1. TiV$_2$Ru (space group F$\bar{4}$3m): r2SCAN paramagnetic Curie temperature θ$_p$ 142 K
2. CuGaTe$_2$ (copper gallium telluride) (space group P3m1), n-type carriers: HSE06 with spin–orbit coupling maximum S²σ/τ at room temperature 14 ×10¹⁰ W/(m K² s), maximum S²σ/τ at 600 K 47 ×10¹⁰ W/(m K² s), maximum S²σ/τ at 900 K 84 ×10¹⁰ W/(m K² s)
3. Sr$_2$InSnO$_6$ (space group P2$_1$/c): HSE06 theoretical band gap 0.23 eV
4. Rb$_3$Gd(PO$_4$)$_2$ (space group P$\bar{3}$m1): r2SCAN with spin–orbit coupling orbital moment μ$_L$ of Gd for spins parallel to the c axis 0.016 μ_B, orbital moment of Gd for a-axis magnetisation 0.016 μ_B
5. Pb2UCl8 (space group C2/m): r2SCAN+rVV10 shifted to the HSE06 gap index of refraction at 589 nm along a principal axis tilted 17° from a 1.97
6. Ca$_3$AuSi$_2$ (space group P2$_1$/c), gold-197 Mössbauer spectra: r2SCAN gold quadrupole splitting Δ -4.92 mm/s, principal EFG component V$_{zz}$ at the Au site -41.7 ×10²¹ V/m², Au-site field-gradient asymmetry parameter 0.84
7. BaNi6As2 (space group P4/mmm): r2SCAN with spin–orbit coupling magnetocrystalline anisotropy K -0.59 MJ/m³, magnetocrystalline energy -0.53 meV per magnetic atom
8. KHgPuSe$_3$ (space group Cmcm): r2SCAN+rVV10 Hg NQCC (absolute value) 179 MHz, highest nuclear quadrupole resonance frequency of mercury 91.6 MHz
9. SrCrIrP2 (space group I-4m2), 193Ir Mössbauer spectrum: r2SCAN iridium quadrupole splitting Δ 2.19 mm/s, principal EFG component V$_{zz}$ at the Ir site 14.2 ×10²¹ V/m², Ir-site field-gradient asymmetry parameter 0.00
10. Bi$_7$Nb$_3$O$_{18}$ (space group P1), Cl incorporated on the O sublattice, 1a position (0.12, 0.5, 0.43), optimal growth conditions for forming this defect: r2SCAN with HSE06 band edges (remark: further charges may be stable) formation energy E$_f$ of the defect with charge +1 for a Fermi level at the top of the valence band -0.11 eV
11. monoclinic ZrO2 (space group P21/c), N on O's site next to Sr on Zr's site: HSE06 metastable (+4/+3) thermodynamic transition level above the valence band edge 0.35 eV, metastable (+4/+3) thermodynamic transition level below the conduction band edge 4.94 eV, metastable (+2/+1) thermodynamic transition level above the valence band edge 2.11 eV, metastable (+2/+1) thermodynamic transition level below the conduction band edge 3.18 eV, metastable (-1/-2) thermodynamic transition level above the valence band edge 2.83 eV, metastable (-1/-2) thermodynamic transition level below the conduction band edge 2.46 eV
12. Zr$_2$MnPt (space group P4/mmm): r2SCAN A^U 0.19
13. La3NiIr (space group C2/m): r2SCAN Ir NQCC (absolute value) 353 MHz, highest nuclear quadrupole resonance frequency of iridium 183 MHz
14. Sr$_3$AlGe$_2$ (space group Pnma): r2SCAN hull distance 44 meV per atom, cohesive energy (E$_{coh}$) 3.38 eV per atom, total density of states (TDOS) at E$_F$ 0.16 per eV per atom, Sommerfeld parameter γ from the bare DOS at E$_F$ 2.22 mJ/(mol K²), mass per unit volume 3.96 g/cm3
15. NaCu3F8 (space group C2/m): r2SCAN magnetic moment per atom 0.00 μ_B/atom
16. ZnS (zinc sulfide) (space group P3m1), valence-band holes: r2SCAN with spin–orbit coupling 300 K Seebeck coefficient when doped to 1e+18 carriers per cubic centimeter 559 μV/K, 300 K Seebeck coefficient when doped to 1e+19 carriers per cubic centimeter 364 μV/K, 300 K Seebeck coefficient when doped to 1e+20 carriers per cubic centimeter 188 μV/K, 300 K Seebeck coefficient when doped to 1e+21 carriers per cubic centimeter 63 μV/K
17. SrMg$_3$Ir$_2$ (space group P6/mmm), iridium-193 Mössbauer spectra: r2SCAN iridium quadrupole splitting Δ -2.56 mm/s, principal EFG component V$_{zz}$ at the Ir site -16.0 ×10²¹ V/m², Ir-site field-gradient asymmetry parameter 0.50
18. MnPdS$_4$ (space group Imma): r2SCAN AFM ordering temperature (T$_N$) 101 K, MFA critical temperature T$_c$ 154 K, paramagnetic Curie temperature θ$_p$ -37 K, magnon bandwidth 50 meV, maximum spin-wave velocity 12 km/s, lowest magnon propagation speed 6.9 km/s
19. BeCdSn$_2$As$_4$ (space group I$\bar{4}$), Ni incorporated on the Sn sublattice, crystallographic site 2d, (x, y, z) = (0, 0.5, 0.75): HSE06 (0/-1) thermodynamic transition level above the valence band edge 0.27 eV, (0/-1) thermodynamic transition level below the conduction band edge 0.57 eV, (-1/-2) thermodynamic transition level above the valence band edge 0.56 eV, (-1/-2) thermodynamic transition level below the conduction band edge 0.28 eV
20. BiAuO$_3$ (space group Pnma), gold-197 Mössbauer spectra: r2SCAN+rVV10 gold quadrupole splitting Δ -2.03 mm/s, principal EFG component V$_{zz}$ at the Au site -18.1 ×10²¹ V/m², Au-site field-gradient asymmetry parameter 0.61
21. Hf$_4$Ir$_2$Cu$_3$ (space group P$\bar{3}$m1): r2SCAN principal EFG component V$_{zz}$ at the Ir site 4.72 ×10²¹ V/m², Ir-site field-gradient asymmetry parameter 0.00, Ir NQCC (absolute value) 93.2 MHz, highest nuclear quadrupole resonance frequency of iridium 46.6 MHz
22. LiUNpSe$_4$ (space group Imma): r2SCAN+rVV10 principal EFG component V$_{zz}$ at the Li site -0.01 ×10²¹ V/m²
23. Ti3Co on amorphous SiO2: r2SCAN (remark: a learned potential made the glass; the effective work function missed its lab check) unrelaxed work of separation 2.587 J/m2
24. Au$_2$P$_2$Se$_6$ (space group C2/m), gold-197 Mössbauer spectra: r2SCAN+rVV10 gold quadrupole splitting Δ 1.37 mm/s, principal EFG component V$_{zz}$ at the Au site 12.9 ×10²¹ V/m², Au-site field-gradient asymmetry parameter 0.11